Computed values

Calculations on SiF2* dissociation to SiF* + F* at the (100) surface of iridium with harmonic transition-state theory on r²SCAN+rVV10//rev-vdW-DF2 (remark: the same calculation in rev-vdW-DF2 missed its lab check on barriers) yield a log10 of the forward rate constant in s⁻¹ (200 °C) of 3.1, a log10 of the forward rate constant in s⁻¹ (300 °C) of 4.7, a log10 of the forward rate constant in s⁻¹ (400 °C) of 5.9, a log10 of the backward rate constant in s⁻¹ (300 °C, per site at unit coverages) of 6.2 and a log10 of the reaction probability per collision from the gas (300 °C) of 0.0.